Calculated properties

With rev-vdW-DF2, we obtain for Ti(NH3)I on N/Ti-terminated TiN(100) a shortest bond from adsorbate Ti to surface N of 1.90 Å, a shortest bond from adsorbate Ti to surface Ti of 2.74 Å, a shortest bond from adsorbate I to surface Ti of 3.08 Å, a Ti-I bond length within the adsorbate of 2.71 Å, a Ti-N bond length within the adsorbate of 2.22 Å and a N-H bond length within the adsorbate of 1.03 Å.